Computed values

compound, space group, functional, result
BaMg5Sb4, P-3m1, r²SCAN+rVV10, electron density of states mass 0.92 m_e; effective density of conduction states at 300 K 2.2e+19 per cm³; distance to the next conduction band 0.27 eV; hole mass 0.33 m_e; hole density of states mass 0.43 m_e; effective density of valence states at 300 K 7e+18 per cm³
CsPF6 (caesium hexafluorophosphate), "R-3, rhombohedral", r2SCAN, electron density of states mass 0.55 m_e; effective density of conduction states at 300 K 1e+19 per cm³; distance to the next conduction band 1.99 eV; distance to the next valence band 0.00 eV